PET-MAD-S 1.6+D3(BJ) (machine-learned potential) gives FrLuS2 [P63/mmc] (remark: without LO-TO splitting) a highest optical phonon frequency at Γ of 290 cm-1. DFT-PBEsol predicts that Cd5HgS4Te2 [P1] (remark: without LO-TO splitting) has a highest optical phonon frequency at Γ of 280 cm-1. DFT-PBEsol predicts that BeCdO2 [I-42d] (at 12 GPa) (remark: without LO-TO splitting) has a highest optical phonon frequency at Γ of 795 cm-1. DFT-PBEsol gives BaCuIn5 [P4/mmm] (remark: without LO-TO splitting) a highest optical phonon frequency at Γ of 148 cm-1. r2SCAN+D3(BJ) predicts that WMo3Se4Te4 [P3m1] (+1.12% shear strain between [1-100] and [11-20]) (remark: without LO-TO splitting) has a highest optical phonon frequency at Γ of 344 cm-1. DFT-r2SCAN predicts that Mg4NbPN6 [Cm] (on the lattice of Mg4AsPN6) (remark: without LO-TO splitting) has a highest optical phonon frequency at Γ of 976 cm-1. rVV10 gives Pt3Te5Se [R3] (remark: without LO-TO splitting) a highest optical phonon frequency at Γ of 162 cm-1. PET-MAD-S 1.6 (machine-learned potential) predicts that Sr4As2ClBr [P2/m] (remark: without LO-TO splitting) has a highest optical phonon frequency at Γ of 181 cm-1.